Calculated properties

| Formula | Symmetry | Case | Method | Remark | Result |
|---|---|---|---|---|---|
| trigonal HgSb2 | P-3m1 | - | MACE-MPA-0 (machine-learned potential) | - | atomic volume 31.2 Å^3/atom |
| Li5Ni | P-62m | on the lattice of Li5Pd | r2SCAN | - | lowest zone-center optical phonon frequency (negative if imaginary) 109.9 cm^-1 |
| trigonal Zn2Ga2S5 | P-3m1 | - | PET-OMAD-S+D3(BJ) (machine-learned potential) | without LO-TO splitting | highest optical phonon frequency at Γ 440 cm^-1 |
| LiZnSO4F | C2/c | - | PBEsol | - | atomic volume 11.1 Å^3/atom |
| tetragonal ordered Ga0.6Al0.4N | I-4m2 | P = 6 GPa | r2SCAN | without LO-TO splitting | highest optical phonon frequency at Γ 826 cm^-1 |
| orthorhombic MgSiAsP | I212121 | - | AK13 | - | mean high-frequency relative permittivity 6.946; orientationally averaged refractive index in the long-wavelength limit 2.635 |
| orthorhombic Mg3Hf2ZrIr3Al3 | Imm2 | - | LDA | doubtful: it includes the strain energy of another functional's geometry | mixing energy relative to MgZrIrAl and MgHfIrAl in the F-43m structure -0.117 meV/atom |
| tetragonal Zr2TiCu | P4/mmm | - | MS1 | - | formation energy -0.09 eV/atom |